## tetragonal ZrHfSr2O6 (space group P4/mmm, #123), at 2 GPa
PBE0@PBE results
calculated min. direct gap: 6.403 eV

## monoclinic ordered Ge1.5Si1.5N4 (space group Pm, #6), biaxially strained by -1.2% in the (100) plane
PBE+D3(BJ) results
mh* (harmonic average over directions): 1.300 m₀

## Mn3Co3Sn2 (space group P4mm)
SCAN results
remark: not the ground state
average DOS within approximately ±0.2 eV of the Fermi level: 0.787 states/eV per atom
spin polarisation near the Fermi level: -45.45 %
maximum spin magnetic moment on a single atom: 3.256 Bohr magnetons

## monoclinic ordered Ga0.875Al0.125As (space group Cm, #8), biaxially strained by +1% in the (100) plane
GGA-PBE results
remark: doubtful: the gap is so narrow that the bands may be inverted
mh* (harmonic average over directions): 0.045 m₀